{"formula": "Ga3TeSeS", "case": "free-standing 2D crystal, biaxially strained in plane by +3%", "xc": "PBE0@PBE", "computed band gap [eV]": 2.58}
{"formula": "CsKAgSbCl6", "sg": "P4/nmm", "xc": "PBE", "mean electron effective mass [m_e]": 0.35}
{"formula": "MgCdZn8Se10", "sg": "P3m1", "xc": "HSE06@PBE", "computed smallest direct gap [eV]": 1.872}
{"formula": "MnFe7", "sg": "Cmmm", "xc": "MEAM (force field)", "remark": "without LO-TO splitting", "highest zone-center phonon frequency [cm-1]": 273}